Simulation summary

crystal  space group  experiment  method  remark  result
K2ZnF4  I4/mmm  -  r2SCAN  -  mass per unit volume 3.41 g/cm³; formation energy with respect to competing phases -5 meV/atom; cohesive energy (E_coh) 3.83 eV per atom
YPTe  #62  -  r2SCAN  -  ΔEf -1.30 eV per atom
Na3Sb(AsF6)2F6  P-3  -  r2SCAN  without LO-TO splitting  ω_max(Γ) 742 cm⁻¹
Re₃SnSbAs₅  #42  -  r2SCAN+rVV10  -  lowest optical phonon frequency ω_opt(Γ) 88 cm⁻¹; highest optical phonon frequency for q → 0 including the nonanalytic term 279 cm⁻¹
Y2C2S  C2/m  -  isotropic Eliashberg theory in PBEsol  -  isotropic Eliashberg Tc 1.2 K
SrPb₂P₂  #166  -  r2SCAN  -  volume per atom 29.2 Å³ per atom
Cs2S  P63/mmc  -  G0W0 with spin-orbit coupling  -  theoretical electronic band gap 4.16 eV
RhSn  #198  -  PBEsol  -  resistivity of a square wire of width 8 nm at 300 K 118.9 μΩ cm
MnP-type PdGe  Pnma  -  r2SCAN  -  average C_abs/V of a small sphere in water (λ = 700–1350 nm) 5.7 μm² per μm³; average C_abs/V of a small sphere in water (λ = 400–700 nm) 13.8 μm² per μm³
ZnBeTe₂  #122  -  r2SCAN+rVV10  -  mass per unit volume 5.45 g/cm³; formation energy with respect to competing phases 6 meV/atom; cohesive energy (E_coh) 3.14 eV per atom
AuGa₉  #155  -  r2SCAN  -  ΔEf 0.11 eV per atom
YBiCu2S4  P3m1  -  PBEsol  -  volume per atom 20.2 Å³ per atom
KTlWO₄  #2  -  r2SCAN  -  net spin moment 0.00 μB per atom
Tc2FeP4  C2/m  -  PBEsol  -  largest local moment 0.57 μB; Js 0.07 T; abs(P(EF)) 4 %; min(E_non-FM) − EFM 4 meV per magnetic atom
Zr2RuPt  Fm-3m  -  r2SCAN  -  net spin moment 0.00 μB per atom
silicon(IV) oxide (SiO₂)  #12  SiO2 (alpha quartz, P3121): formation enthalpy -910.94 kJ/mol  r2SCAN  -  ΔEf -3.00 eV per atom
Zr₂BS MAX phase  -  -  r2SCAN  -  RMS Fermi velocity vF,rms 5.19 10⁵ m/s; intermediate-to-minimum plasma frequency ratio 2.9
MgIrCuBe  #216  -  r2SCAN  -  phonon-limited resistivity at 300 K along the most conductive direction (r2SCAN) 7.13 μΩ cm; r2SCAN electrical resistivity anisotropy ratio (max/min) 1; Ziman resistivity ρe-ph at T = 77 K (r²SCAN) 1.17 μΩ cm; temperature coefficient of the phonon-limited resistivity at 300 K 0.38 % per K; electron transport lifetime τtr at 300 K (Drude model, r2SCAN) 13.5 fs; Drude plasma frequency calculated with r2SCAN 7.14 eV
BiScKr₂F₆  #225  -  r2SCAN  without LO-TO splitting  ω_max(Γ) 527 cm⁻¹
AgI  P63mc  AgI (phase not stated): formation enthalpy -61.84 kJ/mol (298 K)  r2SCAN+rVV10  -  ΔEf -0.27 eV per atom
Pd3Al7  Im-3m  -  a learned potential, at 300 K with vibrations, on a structure that the potential relaxed and DFT didn't  -  volume at 300 K from a machine-learned potential including vibrational effects 16.59 Å³ per atom
Pd₂AsSe₃  #4  -  r2SCAN+rVV10  -  ΔEf -0.34 eV per atom
CaB₃C₂N  #5  -  HSE06  -  theoretical minimum vertical gap between the valence and conduction bands 1.09 eV; mass per unit volume 2.30 g/cm³
Na₃BiMg₂O₆  #12  -  HSE06  -  theoretical electronic band gap 3.57 eV